Calculated properties

Crystal; Symmetry; Case; Theory; Calculated smallest direct gap [eV]
RbAuS2; P4/mbm; (101) surface, 14.5 Å film; hybrid DFT (HSE06); 1.938
rhombohedral Cd5S2Se3(11-20) surface; R3m; film thickness 6.3 Å; HISS; 2.826